Computed values

alpha-MoSi2 (I4/mmm); r2SCAN + spin-orbit coupling (remark: not checked against measurements); total Fermi surface area, summed over both spins: 5.17 Å⁻²; mean Fermi velocity vF: 6.41 ×10⁵ m/s; density of states at the Fermi level: 0.0683 states/(eV atom)
CrB-type AlZr (Cmcm); HSE (remark: not checked against measurements); total Fermi surface area, summed over both spins: 23.1 Å⁻²; mean Fermi velocity vF: 6.38 ×10⁵ m/s; density of states at the Fermi level: 0.469 states/(eV atom)
alpha-ThSi2-type lanthanum disilicide; HSE (remark: not checked against measurements); total Fermi surface area, summed over both spins: 20.7 Å⁻²; mean Fermi velocity vF: 8.49 ×10⁵ m/s; density of states at the Fermi level: 0.367 states/(eV atom)
C54 titanium disilicide (Fddd), with a the shortest axis and c the longest; r2SCAN + spin-orbit coupling (remark: not checked against measurements); total Fermi surface area, summed over both spins: 25.2 Å⁻²; mean Fermi velocity vF: 7.02 ×10⁵ m/s; density of states at the Fermi level: 0.354 states/(eV atom)
AlTi2C MAX phase (P63/mmc); GGA-PBEsol (remark: not checked against measurements); total Fermi surface area, summed over both spins: 18.2 Å⁻²; mean Fermi velocity vF: 4.99 ×10⁵ m/s; density of states at the Fermi level: 0.316 states/(eV atom)
Rh3Y2Ge (R-3m); TASK (remark: not checked against measurements); total Fermi surface area, summed over both spins: 22.3 Å⁻²; mean Fermi velocity vF: 5.60 ×10⁵ m/s; density of states at the Fermi level: 0.479 states/(eV atom)
Ag2LiGe (Fm-3m); TASK (remark: not checked against measurements); total Fermi surface area, summed over both spins: 26.2 Å⁻²; mean Fermi velocity vF: 11.7 ×10⁵ m/s; density of states at the Fermi level: 0.228 states/(eV atom)
V3B2 (P4/mbm); HSE (remark: not checked against measurements; this method has a lower state, which isn't used); total Fermi surface area, summed over both spins: 20.0 Å⁻²; mean Fermi velocity vF: 5.88 ×10⁵ m/s; density of states at the Fermi level: 0.223 states/(eV atom)
SnNi3 (Pmmn), with the a axis shorter than b; LAK (remark: not checked against measurements); total Fermi surface area, summed over both spins: 29.8 Å⁻²; mean Fermi velocity vF: 4.25 ×10⁵ m/s; density of states at the Fermi level: 0.574 states/(eV atom)
A15 trimolybdenum silicide (Pm-3n); HSE (remark: not checked against measurements); total Fermi surface area, summed over both spins: 31.8 Å⁻²; mean Fermi velocity vF: 7.65 ×10⁵ m/s; density of states at the Fermi level: 0.387 states/(eV atom)
RhNb (P2/m); LAK (remark: not checked against measurements; the lattice has imaginary phonons at 295 K in one or more functionals); total Fermi surface area, summed over both spins: 39.0 Å⁻²; mean Fermi velocity vF: 4.78 ×10⁵ m/s; density of states at the Fermi level: 0.941 states/(eV atom)
face-centered cubic elemental silver; HSE (remark: not checked against measurements); total Fermi surface area, summed over both spins: 35.8 Å⁻²; mean Fermi velocity vF: 16.8 ×10⁵ m/s; density of states at the Fermi level: 0.233 states/(eV atom)
Ir3Mo (P63/mmc); LAK (remark: not checked against measurements); total Fermi surface area, summed over both spins: 32.8 Å⁻²; mean Fermi velocity vF: 5.79 ×10⁵ m/s; density of states at the Fermi level: 0.555 states/(eV atom)
Be2Cu (Fd-3m); GGA-PBEsol (remark: not checked against measurements); total Fermi surface area, summed over both spins: 23.0 Å⁻²; mean Fermi velocity vF: 8.96 ×10⁵ m/s; density of states at the Fermi level: 0.145 states/(eV atom)
CaCu2Ge2 (I4/mmm); r2SCAN + spin-orbit coupling (remark: not checked against measurements); total Fermi surface area, summed over both spins: 24.4 Å⁻²; mean Fermi velocity vF: 9.15 ×10⁵ m/s; density of states at the Fermi level: 0.291 states/(eV atom)
D022 titanium trialuminide (I4/mmm), D022 structure; r2SCAN + spin-orbit coupling (remark: not checked against measurements); total Fermi surface area, summed over both spins: 21.4 Å⁻²; mean Fermi velocity vF: 5.70 ×10⁵ m/s; density of states at the Fermi level: 0.394 states/(eV atom)
L21 AlTaNi2; TASK (remark: not checked against measurements; the lattice has imaginary phonons at 295 K in one or more functionals); total Fermi surface area, summed over both spins: 25.6 Å⁻²; mean Fermi velocity vF: 4.57 ×10⁵ m/s; density of states at the Fermi level: 0.479 states/(eV atom)
Al4Ca (I4/mmm); TASK (remark: not checked against measurements); total Fermi surface area, summed over both spins: 14.1 Å⁻²; mean Fermi velocity vF: 8.70 ×10⁵ m/s; density of states at the Fermi level: 0.245 states/(eV atom)
lutetium monosilicide (Cmcm); TASK (remark: not checked against measurements); total Fermi surface area, summed over both spins: 18.7 Å⁻²; mean Fermi velocity vF: 6.54 ×10⁵ m/s; density of states at the Fermi level: 0.368 states/(eV atom)
molybdenum monophosphide (P-6m2); LAK (remark: not checked against measurements); total Fermi surface area, summed over both spins: 26.3 Å⁻²; mean Fermi velocity vF: 7.13 ×10⁵ m/s; density of states at the Fermi level: 0.357 states/(eV atom)
scandium digermanide (Cmcm); LAK (remark: not checked against measurements); total Fermi surface area, summed over both spins: 23.7 Å⁻²; mean Fermi velocity vF: 8.40 ×10⁵ m/s; density of states at the Fermi level: 0.355 states/(eV atom)
Ru2NbAl (Fm-3m); GGA-PBEsol (remark: not checked against measurements; it has a gap in HSE06, so may be no metal); total Fermi surface area, summed over both spins: 3.52 Å⁻²; mean Fermi velocity vF: 4.30 ×10⁵ m/s; density of states at the Fermi level: 0.0744 states/(eV atom)
delta-Ni2Al3 (P-3m1); HSE (remark: not checked against measurements); total Fermi surface area, summed over both spins: 22.6 Å⁻²; mean Fermi velocity vF: 10.1 ×10⁵ m/s; density of states at the Fermi level: 0.209 states/(eV atom)
Ni2Si (Pnma); HSE (remark: not checked against measurements); total Fermi surface area, summed over both spins: 25.6 Å⁻²; mean Fermi velocity vF: 6.53 ×10⁵ m/s; density of states at the Fermi level: 0.346 states/(eV atom)
IrNb (Pmma); TASK (remark: not checked against measurements; the lattice has imaginary phonons at 295 K in one or more functionals); total Fermi surface area, summed over both spins: 36.9 Å⁻²; mean Fermi velocity vF: 5.69 ×10⁵ m/s; density of states at the Fermi level: 0.717 states/(eV atom)
Ta3Be2 (P4/mbm); RPBE (remark: not checked against measurements); total Fermi surface area, summed over both spins: 31.5 Å⁻²; mean Fermi velocity vF: 4.06 ×10⁵ m/s; density of states at the Fermi level: 0.763 states/(eV atom)
CsCl-type RhMg (Pm-3m); r²SCAN (remark: not checked against measurements); total Fermi surface area, summed over both spins: 39.6 Å⁻²; mean Fermi velocity vF: 8.19 ×10⁵ m/s; density of states at the Fermi level: 0.449 states/(eV atom)
InAuLi2 (F-43m); GGA-PBEsol (remark: not checked against measurements); total Fermi surface area, summed over both spins: 31.6 Å⁻²; mean Fermi velocity vF: 11.1 ×10⁵ m/s; density of states at the Fermi level: 0.304 states/(eV atom)
Nb (Im-3m); r²SCAN (remark: not checked against measurements); total Fermi surface area, summed over both spins: 77.2 Å⁻²; mean Fermi velocity vF: 6.95 ×10⁵ m/s; density of states at the Fermi level: 1.40 states/(eV atom)
Nb2SnC MAX phase (P63/mmc); LAK (remark: not checked against measurements); total Fermi surface area, summed over both spins: 26.0 Å⁻²; mean Fermi velocity vF: 7.22 ×10⁵ m/s; density of states at the Fermi level: 0.393 states/(eV atom)
Re2C (P63/mmc); TASK (remark: not checked against measurements); total Fermi surface area, summed over both spins: 27.8 Å⁻²; mean Fermi velocity vF: 9.05 ×10⁵ m/s; density of states at the Fermi level: 0.221 states/(eV atom)
tetragonal yttrium dicarbide (I4/mmm); LAK (remark: not checked against measurements); total Fermi surface area, summed over both spins: 28.6 Å⁻²; mean Fermi velocity vF: 10.5 ×10⁵ m/s; density of states at the Fermi level: 0.248 states/(eV atom)